Crystal  System  Theory  Remark  Result
methyl-terminated amorphous SiO2 with residual OH (2.8 Si-CH3 and 1.4 OH per nm²), a model of SiOCH  HCl adsorbed on a full inhibitor layer of acetic acid (bound by AcOH + OH* → C2H3O2* + H2O; 0.7 per nm²), 1.45 nm² cell  r2SCAN+rVV10  one patch of a glass that a learned potential made; the slab may have a lower form  change in the cell's dipole moment on adsorption (positive if its positive end points outward) -0.22 e Å; ZPE correction to the adsorption energy 0.05 eV; harmonic adsorption entropy at 250 °C and 1 bar -120 J/(mol K)
TiN(111) ending in a complete oxygen layer at the would-be nitrogen sites, with every third O atom bonded to H  dicarbonyl(cyclopentadienyl)cobalt adsorbed, 0.93 nm² cell  r2SCAN+rVV10  -  change in the cell's dipole moment on adsorption (positive if its positive end points outward) 0.26 e Å; Φ(with adsorbate) − Φ(without adsorbate) -0.52 eV; ZPE correction to the adsorption energy 0.03 eV; harmonic adsorption entropy at 250 °C and 1 bar -185 J/(mol K)
bare TaN(100), cubic phase, distorted  tricarbonyl(2,3-dimethylbutadiene)ruthenium adsorbed, 1.54 nm² cell  r2SCAN+rVV10  includes a rearrangement of the surface; its electronic state is in doubt; the adsorbed molecule has a nearly broken bond; the ideal slab's distortion is peculiar to this cell  change in the cell's dipole moment on adsorption (positive if its positive end points outward) -0.48 e Å; Φ(with adsorbate) − Φ(without adsorbate) 0.46 eV; ZPE correction to the adsorption energy -0.05 eV; harmonic adsorption entropy at 250 °C and 1 bar -248 J/(mol K)
a-HfO2 with a surface OH coverage of 6.7 per nm²  tricarbonyl(cycloheptatriene)molybdenum adsorbed, 1.19 nm² cell  r2SCAN+rVV10  one patch of a glass that a learned potential made  change in the cell's dipole moment on adsorption (positive if its positive end points outward) 0.28 e Å; ZPE correction to the adsorption energy 0.03 eV; harmonic adsorption entropy at 250 °C and 1 bar -200 J/(mol K)
clean Ru(0001) surface  H2O adsorbed on a full inhibitor layer of isopropanol (bound by iPrOH → C3H7O* + ½ H2; 3.8 per nm²), 1.57 nm² cell  r2SCAN+rVV10  includes a rearrangement of the surface  change in the cell's dipole moment on adsorption (positive if its positive end points outward) -0.13 e Å; Φ(with adsorbate) − Φ(without adsorbate) 0.14 eV; ZPE correction to the adsorption energy 0.07 eV; harmonic adsorption entropy at 250 °C and 1 bar -161 J/(mol K)
bare W(110)  H2 adsorbed on a full inhibitor layer of benzenethiol (bound by PhSH → C6H5S* + ½ H2; 2.0 per nm²), 1.48 nm² cell  r2SCAN+rVV10  -  change in the cell's dipole moment on adsorption (positive if its positive end points outward) 0.01 e Å; Φ(with adsorbate) − Φ(without adsorbate) -0.01 eV; ZPE correction to the adsorption energy 0.04 eV; harmonic adsorption entropy at 250 °C and 1 bar -65 J/(mol K)